Computed values

## YAg/SiGe(001) metal-semiconductor junction
r2SCAN with HSE06 band edges results
remark: this method failed its lab check
ΦBn: 0.27 eV
ΦBp: 0.76 eV

## CoSi₂/Si(001) metal-semiconductor junction, with Te segregated at the interface
r2SCAN with HSE06 band edges results
remark: this method failed its lab check
ΦBn: 0.53 eV
ΦBp: 0.59 eV

## CsCl-type PrHg(110)/orthorhombic CaSc₂O₄(100) interface
r2SCAN+rVV10 with HSE06 band edges results
remark: this method failed a lab check: a barrier's change between two metals on one substrate; 4f levels left out
ΦBn: 0.90 eV
ΦBp: 4.30 eV

## interface of C49-TiSi2(010) on Si0.5Ge0.5(001)
r2SCAN results
remark: an idealized interface; this method failed its lab check
electron Schottky barrier height: 0.39 eV
p-type Schottky barrier height: 0.20 eV